DFT-HSE06 predicts that MgCd<sub>2</sub>HgS<sub>4</sub> (Pm) (+2.4% uniaxial strain along [001]) has a calculated min. direct gap of 2.066 eV.

DFT-HSE06 gives TlTaF<sub>6</sub> (R-3) a calculated min. direct gap of 6.438 eV.

TASK gives InAl<sub>3</sub>S<sub>4</sub> (P6<sub>3</sub>mc) a harmonic mean of the directional hole effective masses of 0.852 mₑ.

HSEsol gives WMoPt2Al4 (Pmmm) a DOS within ~0.2 eV of E<sub>F</sub> of 0.388 states/eV per atom.

DFT-HSE06 gives AlGaN<sub>2</sub> (R3m) (-0.8% biaxial strain in the (0001) plane) a calculated min. direct gap of 3.964 eV.

DFT-r2SCAN predicts that MgHfPtZn (F-43m) (at 15 GPa) has a calculated E<sub>g</sub> of 0.00 eV.

DFT (LDA) predicts that Y<sub>2</sub>GeS (R-3m) has a DOS within ~0.2 eV of E<sub>F</sub> of 0.295 states/eV per atom and an average v<sub>F</sub> of 4.558 10⁵ m/s.

PET-MAD-S 1.6 (machine-learned potential) predicts that Mg<sub>4</sub>SiGeO<sub>8</sub> (F-43m) has a Hill-averaged shear modulus G<sub>H</sub> of 116.8 GPa, an E<sub>VRH</sub> of 285.6 GPa, a maximum phonon frequency at Γ (simulation cell) of 779.5 cm⁻¹, an E<sub>mix</sub> (ref. Mg<sub>2</sub>SiO<sub>4</sub> and Mg<sub>2</sub>GeO<sub>4</sub>, both Fd-3m) of 4.324 meV per atom, a Poisson's ratio from the Hill-averaged bulk and shear moduli of 0.223 and a longitudinal acoustic velocity (polycrystalline average) of 9.063 km s⁻¹.